Mg₃Au₂Zn in P4/mmm
functional: SevenNet-0 (machine-learned potential)
remark: without LO-TO splitting
highest zone-center phonon frequency: 230 cm⁻¹

La₂Pt₃GaSi₄ in C222, Sr_La, 1 in every 6 substituted
functional: HSE06
substitution energy: 1.48 eV

carlfriesite (CaTe₃O₈)
functional: PBEsol
formation energy: -1.50 eV per atom

Y₂Pd₁₂BiSb in I4/mmm
functional: PBEsol
density of states within about 0.4 eV of the Fermi level: 0.420 states/eV per atom
energy of mixing from YPd6Sb and YPd6Bi in the P4/mmm structure: 0.155 meV/atom